Compound; Symmetry; Method; Remark; ΔE_mix vs. P4/nmm LaCoSi and P4/nmm LuCoSi [meV atom⁻¹]
LaLuCo₂Si₂; Imma; rMS-RPBEl; doubtful: it includes the strain energy of another functional's geometry; 26.32
La₃LuCo₄Si₄; I4mm; PET-OMat-S (machine-learned potential); doubtful: the cell and its end members may not have kept one structure; 17.01